Within rev-vdW-DF2, surface-bound (CH3)3CNH2 on (10-11)-oriented hexagonal MoSi2 with silicon termination is found to have a smallest bond length between N of the adsorbate and Si of the surface of 2.01 angstrom, an intra-adsorbate C–C bond length of 1.53 angstrom and a d_C–N of the adsorbed species of 1.53 angstrom. iPr-dad adsorbed on Si-terminated CoSi2(111) (iPr-dad: 1,4-diisopropyl-1,4-diazabutadiene) was studied in rev-vdW-DF2, where its smallest bond length between N of the adsorbate and Si of the surface equals 1.81 angstrom, its smallest bond length between N of the adsorbate and Co of the surface equals 2.17 angstrom, its longest C-C bond length in the adsorbate equals 1.53 angstrom and its length of the longest C-N bond within the adsorbed species equals 1.51 angstrom. SiCl2N(C(CH3)(NCH(CH3)2))(CH(CH3)2) adsorbed on Ni/Si-terminated NiSi(111) was studied in rev-vdW-DF2, where its smallest bond length between N of the adsorbate and Si of the surface equals 1.90 angstrom, its smallest bond length between Si of the adsorbate and Ni of the surface equals 2.20 angstrom, its longest C-C bond length in the adsorbate equals 1.54 angstrom, its length of the longest C-N bond within the adsorbed species equals 1.50 angstrom, its d_N–Si of the adsorbed species equals 1.86 angstrom and its length of the longest Si-Cl bond within the adsorbed species equals 2.13 angstrom.